DFT results

compound	system	theory	remark	result
a free-standing (011) film of 8 cation layers cut from polar orthorhombic (Pca21) ZrO2	polar axis c, with 1 × (O replaced by N on the positive face and O replaced by F on the negative face) per 38 Å² cell	r2SCAN+rVV10	not checked against measurements	average bond length of 3-fold coordinated O at the positive polar surface 2.16 angstrom; average net atomic charge (Bader) of oxygen with 3 cation neighbors at the polarization's positive face -1.32 e
vacuum-separated HfO2 (011) slab containing 6 cation planes and constructed from the non-centrosymmetric orthorhombic structure (space group Pca2_1)	polar axis c, with 3 H2O taken up on each face and 1 × (H⁺ taken off on the positive face and H⁺ added on the negative face) per 37 Å² cell	r2SCAN+rVV10	not checked against measurements	average bond length of 3-fold coordinated O at the positive polar surface 2.10 angstrom; average net atomic charge (Bader) of oxygen with 3 cation neighbors at the polarization's positive face -1.31 e; mean metal–OH distance for OH bonded to 1 metal atom at the positive polar face 2.06 angstrom; mean net charge from Bader analysis of OH with 1 cation neighbour on the polarisation's positive face -0.68 e; avg. OH–cation bond length (CN 2, positive polar face) 2.15 angstrom; average Bader charge qB of OH bridging 2 cations on the positively polarised face -0.69 e
vacuum-separated Hf0.5Zr0.5O2 (111) slab containing 5 cation layers and constructed from the monoclinic structure (space group P21/c)	Hf and Zr in alternate planes, with 1 × (O replaced by 2 F) on each face per 49 Å² cell	r2SCAN+rVV10	not checked against measurements	average metal–oxygen bond distance for O bonded to 3 cations on the side with the lower vacuum level 2.16 angstrom; mean Bader charge on O atoms coordinated by 3 cations on the lower-vacuum-level face -1.33 e; average metal–oxygen bond distance for O bonded to 4 cations on the side with the lower vacuum level 2.19 angstrom; mean Bader charge on O atoms coordinated by 4 cations on the lower-vacuum-level face -1.36 e